Ga3AlN3As (Pm), neutral point defect Va_N (site 4 of 6), supercell size: 32 atoms by r2SCAN+D4 => density of states within about 0.4 eV of the Fermi level 0.100 states/eV per atom
LaPt2SnP (Cmme) by r2SCAN (remark: doubtful: the average over energy may be far from the value at the Fermi level itself, and can even change the other way) => density of states within about 0.4 eV of the Fermi level 0.455 states/eV per atom
Pt5Cu (Cmmm), neutral point defect Va_Pt (site 1 of 3), supercell size: 36 atoms by vdW-DF-C09 => density of states within about 0.4 eV of the Fermi level 1.128 states/eV per atom
Pd6AgBi (P4/mmm) by r2SCAN => density of states within about 0.4 eV of the Fermi level 0.716 states/eV per atom
ordered AgSn1.5Ge0.5Te3 (P-1) by LDA => density of states within about 0.4 eV of the Fermi level 0.368 states/eV per atom
Ti6PdAu (Pm-3) by HSE06 => density of states within about 0.4 eV of the Fermi level 0.805 states/eV per atom
Rh2NiInB (P4/mmm) by r2SCAN (remark: doubtful: the average over energy may be far from the value at the Fermi level itself, and can even change the other way) => density of states within about 0.4 eV of the Fermi level 0.355 states/eV per atom
YPdZn (P31m) by optPBE-vdW => density of states within about 0.4 eV of the Fermi level 0.669 states/eV per atom
Ag5CuAl4 (Pm), neutral point defect Va_Ag (site 5 of 5), supercell size: 40 atoms by r2SCAN => density of states within about 0.4 eV of the Fermi level 0.243 states/eV per atom
YRhAu2 (P4/mmm), neutral point defect Va_Rh, supercell size: 32 atoms by HSEsol => density of states within about 0.4 eV of the Fermi level 0.270 states/eV per atom
SrMgCu2Si2 (C2/m) by GAM => density of states within about 0.4 eV of the Fermi level 0.398 states/eV per atom
Sc8C3O (R-3m), neutral point defect Va_O, supercell size: 48 atoms by PBEsol => density of states within about 0.4 eV of the Fermi level 0.767 states/eV per atom
RbTl4AgO2S (P4/mmm) by r2SCAN => density of states within about 0.4 eV of the Fermi level 0.153 states/eV per atom
Ti5Al2C3 MAX phase, point defect Ru_Al, sublattice concentration 1/8 by r2SCAN+rVV10 => density of states within about 0.4 eV of the Fermi level 0.436 states/eV per atom
Sr5Ga5Bi (P-6m2), point defect Pb_Bi, sublattice concentration 1/4 by SG4 => density of states within about 0.4 eV of the Fermi level 0.315 states/eV per atom
Sc6RuP2 (P31m), neutral point defect Ru_P, supercell size: 27 atoms by r2SCAN+D3(BJ)-ATM => density of states within about 0.4 eV of the Fermi level 0.892 states/eV per atom
MoGe2 (Pnma) by BEEF-vdW => density of states within about 0.4 eV of the Fermi level 0.161 states/eV per atom
L12 PtCu3, point defect Hf_Cu, sublattice concentration 1/24 by PBEsol => density of states within about 0.4 eV of the Fermi level 0.339 states/eV per atom
LaAu6 (C2/c) by LDA => density of states within about 0.4 eV of the Fermi level 0.375 states/eV per atom
TaWIr6 (P-6m2) by HSE06 => density of states within about 0.4 eV of the Fermi level 0.340 states/eV per atom
ScHfZr6 (Amm2), neutral point defect Zr_Sc, supercell size: 32 atoms by r2SCAN+SOC => density of states within about 0.4 eV of the Fermi level 0.879 states/eV per atom
Ta5AlSi2 (I4/mcm), neutral point defect Ta_Al, supercell size: 32 atoms by PBEsol => density of states within about 0.4 eV of the Fermi level 0.392 states/eV per atom
Mo3ReS6Te2 (P1), I substituting for S (site 6 of 6), 1 in 12 by r2SCAN+D3(BJ)-ATM+SOC => density of states within about 0.4 eV of the Fermi level 0.240 states/eV per atom
TaIrSi (Pnma) by r2SCAN+D3(BJ) => density of states within about 0.4 eV of the Fermi level 0.261 states/eV per atom
Yb2GdIn3 (P-3m1) by AM05+U (remark: 4f moments left out) => density of states within about 0.4 eV of the Fermi level 0.512 states/eV per atom, spin polarisation near the Fermi level 3.68 %, largest spin moment on one atom 6.983 μB
CeMo2CSi2 (P4/mmm), neutral Ce vacancy, 24-atom cell by optB88-vdW => density of states within about 0.4 eV of the Fermi level 0.703 states/eV per atom
Zr2AgSe4 (I41/amd), point defect Ti_Zr, sublattice concentration 1/8 by r2SCAN => density of states within about 0.4 eV of the Fermi level 0.411 states/eV per atom, spin polarisation near the Fermi level 14.89 %, net spin moment of the cell 1.923 μB, largest spin moment on one atom 1.136 μB
RuCoNiAl3 (P4mm), point defect Pb_Al (next to 6 Al, 4 Co and 4 Ni), sublattice concentration 1/12 by PBEsol => density of states within about 0.4 eV of the Fermi level 0.479 states/eV per atom, spin polarisation near the Fermi level 1.35 %, net spin moment of the cell 0.616 μB, largest spin moment on one atom 0.203 μB
Pt2NiAl3 (R3m), neutral point defect Va_Pt (next to 5 Al and 3 Ni), supercell size: 24 atoms by OFR2 => density of states within about 0.4 eV of the Fermi level 0.548 states/eV per atom
Sc2Hf3N4 (P-3m1), point defect Pb_Hf (3-fold site), sublattice concentration 1/12 by r2SCAN+SOC => density of states within about 0.4 eV of the Fermi level 0.267 states/eV per atom
V12NiSi3 (Pmmm), neutral point defect Va_Si (site 2 of 2), supercell size: 32 atoms by LDA => density of states within about 0.4 eV of the Fermi level 1.212 states/eV per atom
Nb2WSi3C6 (P3m1), neutral point defect Va_C (site 5 of 6), supercell size: 48 atoms by PBEsol => density of states within about 0.4 eV of the Fermi level 0.316 states/eV per atom